{"compound": "breaking of the Zr–O bond in the ZrO2 model compound Zr(OH)3-OZr(OH)3 by the HO2⁻ ion (its O–O bond remaining unbroken) under aqueous conditions", "system": "3 extra explicit H2O, [etchant] = 1 M, incoming ligand coordinates to the metal first", "method": "ωB97M-V/SMD//B3LYP-D4", "remark": "this method missed its lab check; includes the metal's uptake of water; the metal may hold too few waters; forms with a further bridge, which can be much lower, were left out", "E_el(TS4, Zr–O cleavage) − E_el(separated reactants) [kJ mol⁻¹]": -172.9, "ΔE_elec of the product complex vs. separated reactants [kJ mol⁻¹]": -184.4}